Computed values

r2SCAN meta-GGA run on rhombohedral ordered CdS0.5Se0.5 in R3m, rhombohedral finished: hole effective mass (harmonic mean over directions) = 0.285 m0
DFT-LDA run on hexagonal Ga6N5P in P-6m2, hexagonal (remark: doubtful: the gap is so narrow that the bands may be inverted) finished: hole effective mass (harmonic mean over directions) = 0.305 m0
r2SCAN meta-GGA run on monoclinic ordered Sn0.1Si0.4Ge0.5 in Cm, monoclinic finished: hole effective mass (harmonic mean over directions) = 0.142 m0
r2SCAN meta-GGA run on monoclinic ordered Ga0.5Al0.5P in Cm, monoclinic, +2.4% [010] uniaxial strain finished: hole effective mass (harmonic mean over directions) = 0.374 m0, energy relative to the unstrained structure = 5.130 meV atom⁻¹, stress along the uniaxial loading direction (positive for tension) = 3.341 GPa
DFT (PBEsol) run on monoclinic ordered Ge0.5Si0.5O2 in P21, monoclinic, under biaxial strain of +0.75% in the (001) plane (remark: doubtful) finished: hole effective mass (harmonic mean over directions) = 2.707 m0
DFT (PBEsol) run on tetragonal ScLiO2 in P41212, tetragonal finished: hole effective mass (harmonic mean over directions) = 4.787 m0, G_VRH = 19.72 GPa, isotropic Young's modulus in the Voigt–Reuss–Hill (VRH) scheme = 54.09 GPa, C11 = 74.78 GPa, C12 = 67.53 GPa
DFT (PBE) run on rhombohedral ordered Ga0.5Al0.5N in R3m, rhombohedral finished: hole effective mass (harmonic mean over directions) = 0.495 m0
PBE+D3(BJ) run on rhombohedral AgLuPF in R3m, rhombohedral (remark: doubtful) finished: hole effective mass (harmonic mean over directions) = 0.277 m0